Simulation summary

Crystal  Symmetry  Case  Theory  Remark  Result
quartz (silica)  P3$_{2}$21  O vacancy adjacent to As incorporated on the Si sublattice, net spin 0 μB at charge +1 and 1 μB at charge 0, in a metastable form at charge +1  DD-r2SCAN  one vibration describes it poorly; such barriers missed their lab check, and real ones can be far lower  Marcus barrier for conduction-band electron capture by the +1 charge state 0.54 eV; Marcus hole-capture barrier, q = 0 1.89 eV
Cu2O(100) with 5.6 bridging OH per nm² (a model of copper's native oxide)  -  reaction O-[C3H9Si]* + HfCl4 → O-HfCl3* + [C3H9Si]Cl at a full inhibitor layer of (dimethylamino)trimethylsilane (bound by SiMe3(NMe2) + H* → SiC3H9* + C2H7N; 2.8 per nm²), less one molecule per cell,, 1.43 nm² cell  r2SCAN+rVV10  -  Bader atomic charge of the O atom taking part in the reaction, at the transition state -1.32 e; Bader atomic charge of the Si atom taking part in the reaction, at the transition state 2.96 e; Bader atomic charge of the Hf atom taking part in the reaction, at the transition state 2.52 e; Bader atomic charge of the Cl atom taking part in the reaction, at the transition state -0.72 e
dissociation of IrH$_{2}$Cl$_{2}$ into IrH$_{2}$Cl and Cl in the gas phase  -  -  r2SCAN-D4//ωB97X-D3(BJ)  not checked against measurements  bond strength (BDE, 0 K) 3.68 eV
junction of face-centered cubic aluminum (111) with RuAl(110) in the CsCl structure  -  listed from the bottom up, matched at 13:7 surface cells, strained by up to 1.2%, close-packed rows parallel  RPBE  the same calculation in r2SCAN missed its lab check; an idealized interface  W$_{ad}$ of the Al/RuAl interface with Al below 3.20 J/m^2
Nb_Zr in free-standing monolayer β-ZrNCl  -  -  rev-vdW-DF2  -  favored charge state with the Fermi energy at the gap centre 1 e
gas-phase dissociation TiCp(OH)2 → TiCp(OH) + OH  -  -  r2SCAN-D4//ωB97X-D3(BJ)  not checked against measurements  bond strength (BDE, 0 K) 4.90 eV
gaseous Si2F6⁺  -  doublet, cation of: hexafluorodisilane  ωB97X-D3(BJ)  -  zero-point energy correction 0.528 eV; highest harmonic vibrational frequency 1118 cm-1
wurtzite aluminum nitride  P6$_{3}$mc  N vacancy adjacent to C incorporated on the N sublattice, charge +1, spin 1/2, about Cs symmetry, nucleus: N with 4 Al at 1.89 to 1.92 Å, 3.7 Å from the atom with the most spin  HSE06  -  p contribution to the site's PAW-sphere spin magnetisation 0.022 electrons
a free-standing (101) film of 5 cation layers cut from tetragonal (P42/nmc) ZrO2  -  indexed on a 3.6 × 3.6 × 5.2 Å cell, with 1 × (O replaced by 2 F) on each face per 45 Å² cell  r2SCAN+rVV10  not checked against measurements; the k-mesh can miss a band edge  E$_{vac}$ − E$_{VBM}$ averaged over both surfaces 8.19 eV; mean electron affinity of the two faces 3.62 eV; calculated E$_{gap}$ (counting any surface states) 4.56 eV
amorphous multicomponent oxide with In, Ga and Zn cations in a mole ratio of 2:2:1  -  O atom (bonded to 1 In and 2 Ga at 1.92 to 2.14 Å), defect-free, quenched sample 6  LAK on r2SCAN geometries  such values missed their lab check; a learned potential made the glass  ¹⁷O NMR quadrupolar coupling parameter C_Q 5.35 MHz
alpha-alumina  -  Cu at an interstitial site, in the lowest form on its migration path  HSE06  not checked against measurements  relaxation volume for q = +2, E$_{F}$ at the VBM 12.0 Å3; trace of the relaxation volume tensor for q = +2, E$_{F}$ at the CBM 28.4 Å3
IGZO (InGaZnO$_{4}$)  P2/m  F at an interstitial site adjacent to F at an interstitial site, Ga and Zn ordered in rows, charge -1, spin 1/2, about Cs symmetry, nucleus: In with 6 O at 2.14 to 2.24 Å, 3.12 Å from the atom with the most spin  PBEsol on HSE06 geometries  this charge is never the stable one; the isotropic part lacks core polarization  Fermi contact hyperfine parameter a of ¹¹⁵In -8.55 MHz; anisotropic ¹¹⁵In hyperfine interaction constant b (A∥ = a + 2b) -0.20 MHz
wurtzite AlN alloyed with Zn and Hf at 16.7% and 16.7% of the cation sites, respectively  -  stress-free, one quasi-random Al32Zn8Hf8N48 cell, lowest unconstrained path found for polarization reversal in 48 formula units  PBEsol  not checked against measurements  polarisation switching barrier 70.8 meV per formula unit
the gas-phase ion-pair formation e⁻ + Te(SiH3)Cl → TeCl⁻ + SiH3⁺ + e⁻  -  -  CCSD(T)//ωB97X-D3(BJ)  not checked against measurements  thermochemical onset at 0 K 8.25 eV
HfZrO4  Pc  Al on Hf's site next to C on O's site, polar orthorhombic phase, Hf and Zr in alternate (001) planes, charge +3, on the O site with 2 Hf at 2.04 to 2.13 Å and 1 Zr at 2.17 Å, atom: O with 1 C at 1.29 Å, 1 Hf at 2.16 Å and 1 Zr at 2.51 Å, 1.3 Å from the defect  HSE06 ΔSCF on r2SCAN geometries  such values missed their lab check  O 1s XPS chemical shift vs. the equivalent site in the defect-free crystal 3.29 eV; O 1s XPS chemical shift vs. the mean of all oxygen sites in the defect-free crystal 3.05 eV
the 180° domain wall on (11-20) in wurtzite CdSe  -  the armchair inversion boundary  PBEsol  not checked against measurements  σ$_{DW}$ 108.4 mJ/m²; activation energy per unit area for moving the entire domain wall one step 99.1 mJ/m²; polarisation difference between the two domains separated by the wall 98.5 μC/cm²
bare monoclinic HfO2(-111)  -  F atom (bonded to C, and to Hf of the surface; one of 2 alike) of intact adsorbed octafluorocyclobutane, coverage 0.76 per nm²  HSE06 ΔSCF on r2SCAN+rVV10 geometries  not checked against measurements  F 1s binding energy shift relative to F bonded to C in gas-phase C$_{4}$F$_{8}$ -0.50 eV
gas-phase dissociative electron attachment e⁻ + GaMe3(SMe2) → GaMe2(SMe2)⁻ (as loosely held pieces) + CH3  -  -  PBE0-D3(BJ)//ωB97X-D3(BJ)  not checked against measurements  thermochemical onset at 0 K 2.55 eV
the aqueous cleavage of the Si-H bond of Si(SiH3)(NH2)(OH)-H (a cluster model of silicon with nitrogen) by HF2⁻  -  3 further explicit waters, etchant at 1 mol/L, associative path  ωB97M-V/C-PCM//B3LYP-D4  this method missed its lab check; the change with temperature is unreliable; probably overstates the barrier, as another protonated group would leave first  log10 k (Eyring, per bond, k in s⁻¹, 80 °C, 1 M etchant) 3.2
clean Cu(111) single-crystal surface  -  ordered monolayer of the alcohol C12H26O (R-OH → RO* + ½ H2, R = dodecyl), 5.21 molecules per nm², 2 per cell  BEEF-vdW on rev-vdW-DF2 geometries  not checked against measurements  reaction energy per molecule relative to the uncoated surface and gas-phase molecules (negative = favorable) -0.56 eV; WF of the uncoated surface 4.99 eV
cubic BAs  F-43m  C on B's site, with the pure elements as reservoirs  rev-vdW-DF2 with HSE06 band edges  not checked against measurements  formation energy with the Fermi level at midgap 2.63 eV; preferred defect charge q with the electron chemical potential at mid-gap 1 e
Nd-substituted GaN in the zinc blende structure, with a Nd cation site fraction of 8.33%  -  stress-free, one quasi-random Ga44Nd4N48 cell  r²SCAN  not checked against measurements  a 4.577 angstrom
ferroelectric o-phase (Pca21) Hf$_{0.5}$Zr$_{0.5}$O$_{2}$ (001) layer between two grounded N-terminated VN (111) contacts  -  8 cation planes thick, ordered alloy, rock-salt VN strained to fit the film, abrupt single-domain model, polarization counted from cubic fluorite  LDA on r2SCAN+rVV10 geometries  not checked against measurements; an electrode reconstructed; sensitive to spin  through-thickness electric field in the film (positive along P, negative against it) 5.4 MV/cm
Ag_6 cluster on an h-BN monolayer  -  unreacted with the surface  r2SCAN+rVV10  this method missed its lab check  energy of the heaped or upright form less the flat-lying form 0.11 eV
α-gallium oxide  -  Al incorporated on the Ga sublattice, neutral  PBEsol  -  on-site IFC of Al (softest axis) 15.5 eV/Å²; on-site force constant of Al along the intermediate principal axis 17.7 eV/Å²; on-site force constant of Al along the stiffest direction 17.7 eV/Å²
Hf$_{0.5}$Zr$_{0.5}$O$_{2}$:Be (Pca2₁, 3.12% cation-site substitution, 1.56% of O sites vacant for charge balance)  -  (001) film at -2% biaxial strain, one quasi-random Zr16Hf15BeO63 cell, single domain, axis 1 the long one and 3 along the polarization as counted from fluorite  r2SCAN+rVV10  not checked against measurements; functionals disagree widely  out-of-plane d$_{33}$,f of a substrate-clamped film -2.44 pm/V
amorphous In-Ga oxide (In:Ga = 1:1)  -  O atom (bonded to 2 In and 1 Ga; 3.41 Å from the defect) at an O vacancy (charge +2; the missing O was bonded to 1 In and 2 Ga; nearest metals Ga at 2.3 Å, Ga at 2.3 Å, Ga at 2.6 Å, Ga at 2.8 Å and In at 3.1 Å)  r²SCAN  not checked against measurements; a learned potential made the glass; without the cell's charged background, about 0.2 eV higher per unit of positive charge; with the core hole its sign may differ  initial-state O 1s core-level shift (CLS) from the mean O binding energy in the defect-free film -0.05 eV; initial-state contribution to the O 1s binding energy shift, referenced to the same atom with no defect present 0.20 eV
amorphous In-Ga-Zn oxide (In:Ga:Zn = 2:1:1)  -  O atom (neighbours Ga at 1.88 Å (which has 4 O), Ga at 2.02 Å (5 O), In at 2.15 Å (6 O), In at 2.40 Å (6 O); 2.6 Å from the defect) at an O vacancy (charge +2; the missing O was bonded to 2 Ga and 1 Zn; nearest metals Zn at 2.0 Å, Ga at 2.2 Å, Ga at 2.3 Å, Ga at 2.5 Å and Ga at 3.3 Å)  LAK ΔSCF on r2SCAN geometries  not checked against measurements; a learned potential made the glass; without the cell's charged background, about 0.2 eV higher per unit of positive charge  ΔBE(O 1s) relative to the O mean in the defect-free film 0.66 eV
uncovered (110) face of molybdenum  -  surface Mo atom (bonded to 10 Mo, and to Cl of the adsorbate; level with the adsorbate-free surface's top heavy atom; one of 5 alike) beside the adsorbed product of the step SiCl4 → SiCl3* + Cl*, coverage 0.89 per nm²  r2SCAN+rVV10  the product may have lower forms  shortest Mo–Mo bond length 2.64 angstrom; longest Mo–Mo bond 3.14 angstrom; length of the Mo-Cl bond to the adsorbed species 2.57 angstrom
hydrogen-terminated Si(001)-2×1 surface, in-plane strain +1.5% (positive = tensile)  -  reaction H* + H* → H2(g) (recombinative desorption) at the two atoms of one dimer (Si-H and Si-H), 2.44 nm² cell  r2SCAN+rVV10  -  zero-point energy difference between transition state and initial state -0.09 eV; ZPE correction to the reaction energy, with separated products as the final state -0.16 eV
bare anatase TiO2(101)  -  etch step *TiF + HF(g) → *TiF-F + H (on 1 O) (HF splitting its H-F bond; once the site has reacted with 1 HF), 1.16 nm² cell  r2SCAN+rVV10  -  equilibrium length of the newly formed Ti-F bond in the optimized product structure 1.92 angstrom
bare Ta(110)  -  ordered monolayer of the phosphonic acid C18H39O3P (R-PO(OH)2 → RPO3H* + ½ H2, R = octadecyl), 5.21 molecules per nm², 2 per cell  optB88-vdW on rev-vdW-DF2 geometries  not checked against measurements  reaction energy per molecule relative to the uncoated surface and gas-phase molecules (negative = favorable) -5.09 eV